DFT results

Task: estimate the r2SCAN+rVV10 result for Rb4V2O7 (space group C2/m).
Answer: bulk modulus K 37 GPa

Q: What does DFT (PBE) give for GdTaO4 (space group P2/c)?
A: The bulk modulus K is 136 GPa.

Q: What does r2SCAN meta-GGA give for La2Zr3SnSi3 (space group P21)?
A: The bulk modulus K is 95 GPa.

Q: What does r2SCAN meta-GGA give for Ti2ReB3 (space group Cmcm)?
A: The bulk modulus K is 278 GPa.